Calculated properties

At the DFT (PBEsol) level, the zinc-blende phase of Al0.67Sc0.33N in which hafnium substitutes for 4.17% of the cations and carbon for 4.17% of the anions (fully relaxed Al30Sc16Hf2C2N46 supercell, one special quasi-random structure) (remark: not checked against measurements) shows an energy relative to the wurtzite phase of 123.0 meV per formula unit.
At the r2SCAN ΔSCF level, an O atom (neighbours Zn at 1.94 Å (which has 4 O), Zn at 1.95 Å (5 O), Zn at 1.96 Å (4 O), Zn at 2.02 Å (4 O)) in amorphous oxide with a metal composition of In:Ga:Zn = 2:1:2 (undefected host, quenched structure no. 5) (remark: not checked against measurements; a learned potential made the glass) shows an EB(O 1s) − ⟨EB(O 1s, defect-free film)⟩ of 0.24 eV.